Computed values

W$_4$S$_3$Se$_2$Te$_3$ (space group Pm, monoclinic), +1.5% biaxial strain in the (001) plane by optB88-vdW -> energy relative to the unstrained cell 6.274 meV/atom, mean in-plane stress, positive in tension 2.761 GPa
InGa$_2$AlO$_6$ (indium gallium aluminum oxide) (space group Cm, monoclinic), +0.75% shear strain between [001] and [010] by MACE-MPA-0 (machine-learned potential) -> energy relative to the unstrained cell 0.078 meV/atom, shear stress 0.289 GPa
CoNiO$_2$ (cobalt nickel oxide) (space group P2/m, monoclinic), -3% biaxial strain in the (010) plane by rigid-ion Morse (force field) (remark: doubtful) -> energy relative to the unstrained cell 19.83 meV/atom, mean in-plane stress, positive in tension -11.78 GPa
fluorite-type NiSi$_2$, -3% uniaxial strain along [110] by PET-MAD-S 1.6 (machine-learned potential) -> energy relative to the unstrained cell 8.628 meV/atom, uniaxial stress, positive in tension -7.062 GPa
ZnGaPS (space group R3m, rhombohedral), -1.5% biaxial strain in the (0001) plane, other dimensions held by r2SCAN -> energy relative to the unstrained cell 6.511 meV/atom, mean in-plane stress, positive in tension -3.366 GPa
La$_2$ScAlO$_6$ (lanthanum scandium aluminum oxide) (space group C2/m, monoclinic), +1.5% biaxial strain in the (100) plane by MACE-MPA-0 (machine-learned potential) -> energy relative to the unstrained cell 5.722 meV/atom, mean in-plane stress, positive in tension 4.892 GPa
SiGe (space group I-4m2), +2% uniaxial strain along [110] by r2SCAN -> energy relative to the unstrained cell 3.269 meV/atom, uniaxial stress, positive in tension 2.432 GPa
Ga$_8$P$_3$NAs$_4$ (space group R3m, rhombohedral), +1.5% biaxial strain in the (0001) plane by HSE06 (remark: doubtful: it includes the strain energy of another functional's geometry) -> energy relative to the unstrained cell 1.791 meV/atom
Ta$_2$NbMoC$_4$ (tantalum niobium molybdenum carbide) (space group C2/m, monoclinic), -1.5% biaxial strain in the (100) plane by MACE-MPA-0 (machine-learned potential) -> energy relative to the unstrained cell 9.530 meV/atom, mean in-plane stress, positive in tension -9.280 GPa
RuNiAl2 (space group P4/mmm), +1.5% biaxial strain in the (001) plane by PET-OMat-S (machine-learned potential) -> energy relative to the unstrained cell 5.445 meV/atom, mean in-plane stress, positive in tension 4.500 GPa
alpha-Si$_3$N$_4$, +1.6% uniaxial strain along [0001], other dimensions held by GFN1-xTB (tight binding) -> energy relative to the unstrained cell 3.086 meV/atom, uniaxial stress, positive in tension 5.303 GPa
Al$_2$NP (space group P3m1, trigonal), -1.2% uniaxial strain along [1-100] by PW91 -> energy relative to the unstrained cell 1.034 meV/atom, uniaxial stress, positive in tension -1.720 GPa